Calculations on MgAgAs-type LuAuSn with DFT-PBEsol (remark: without LO-TO splitting) yield a highest-frequency Γ mode without LO–TO splitting of 143 cm-1. With DFT-PBEsol, we obtain for trigonal ordered Mg₀.₅Zn₀.₅Se (space group P3m1, trigonal) a lowest optical phonon frequency at Γ (imaginary shown as negative) of 49.18 cm-1, an average electronic part of the relative permittivity of 5.978, a mean linear expansion coefficient α at 300 K of 5.356 ppm/K, a linear thermal expansivity normal to the c-axis at 300 K of 7.396 ppm/K, a c-axis coefficient of thermal expansion (CTE) at 300 K of 1.277 ppm/K and a mean Gruneisen parameter ⟨γ⟩ (300 K) of 0.555.